When Co at the Fe position in sodium iron oxide (NaFeO$_{2}$) (#12) (1 in 8) is calculated with DFT (r2SCAN) (remark: doubtful: the run may have ended in a false, metastable or unconverged electronic or spin state), the net spin moment of the cell is 1 μB.